Computed values

compound  case  method  density [g/cm³]  lattice constant along the unique axis [Å]
solid Ga(C9H22N3Si)(Me)2 (C9H22N3Si has SMILES [CH2-][Si](C)(C)C1N(C)CN(C)CN1C)  molecular crystal, space group P21/c, 4 formula units per primitive cell  rev-vdW-DF2  1.286  19.371